DFT results

According to DFT-r2SCAN, the (0001) surface of Ga$_3$Sb$_3$Zr$_{10}$ (P$\bar{6}$2m, No. 189) has a γ$_{surf}$ of 1.51 J/m2. According to DFT-r2SCAN, the (001) surface of Al$_2$Pt$_2$Sr (I4/mmm, No. 139) has a γ$_{surf}$ of 1.13 J/m2.